Simulation summary

* Cu7GaSi2 (space group I4/mmm, tetragonal): r2SCAN meta-GGA cell parameter a 3.990 angstrom, c-axis length 16.49 angstrom, theoretical density 7.220 g/cm3, average nearest-neighbour interatomic distance 2.394 angstrom, minimum interatomic distance 2.349 angstrom
* Te2Y, (100) surface slab, about 11 Å thick, with sulfur in place of the outermost tellurium: HSEsol calculated Eg 0.0 eV
* NiPt2Si4(11-20) slab (space group R-3m, rhombohedral), slab thickness = 3.8 Å: DFT (PBEsol) WF 5.0 eV
* Al2Au2BaMg (space group P-3m1, trigonal): HSE06 hybrid DFT calculated Eg 0.0 eV
* Be3S3TeZn (space group R3m, rhombohedral): PET-MAD-S 1.6 (machine-learned potential) incompressibility 78 GPa
* ordered Mg0.625Zn0.375O (space group P3m1, trigonal), neutral vacancy on the Mg sublattice (site 2 of 5), 48 atoms per supercell: MS2 total spin moment per cell 2 μ_B, maximum atom-resolved spin moment 0.237 μ_B
* C4V3Zr (space group R-3m, rhombohedral): HSE06 hybrid DFT mean density of states in a window of roughly ±0.4 eV centred on EF 0.351 states/eV per atom
* Nb5W2 (space group I4/mmm), (100) surface, 4.8 Å film: HSE06 hybrid DFT WF 3.5 eV
* AuNi4Sc (space group F-43m, cubic), neutral Au-on-Ni antisite, 24-atom supercell, referenced to the pure elements: HSE06 hybrid DFT (remark: doubtful: it includes the strain energy of another functional's geometry) defect formation energy 0.2 eV
* P2SbSr4 (space group I-42d, tetragonal): DFT (PBEsol) mean density of states in a window of roughly ±0.4 eV centred on EF 0.762 states/eV per atom
* Au4In4Se5Te3 (space group P1, triclinic): WC (remark: doubtful: it includes the strain energy of another functional's geometry) E_mix (ref. AuInTe2 and AuInSe2, both I-42m) 2.131 meV atom⁻¹
* Bi7La3(010) slab (space group Cmmm, orthorhombic), slab thickness = 13.1 Å: r2SCAN meta-GGA average nearest-neighbour interatomic distance 3.406 angstrom, slab thickness d between the centres of the outermost atoms 10.75 angstrom, minimum interatomic distance 3.361 angstrom
* Cu6ZnGa (space group P-6m2), Si substituting for Ga, 1 in 6: r²SCAN+SOC mean density of states in a window of roughly ±0.4 eV centred on EF 0.283 states/eV per atom
* Au4Cu2Zn3 (space group C2/m), (001) surface, 5.9 Å film: BEEF-vdW WF 4.8 eV
* HfSeTe (space group P1, triclinic): r2SCAN meta-GGA mean density of states in a window of roughly ±0.4 eV centred on EF 0.137 states/eV per atom
* GaPt5Zn4(101) slab (space group P4/mmm, tetragonal), slab thickness = 8.4 Å: HSE06 hybrid DFT (remark: doubtful: the cells may differ in a second way, such as a distortion that only some of them made, so their differences needn't come from the stated change) mean density of states in a window of roughly ±0.2 eV centred on EF 0.233 states/eV per atom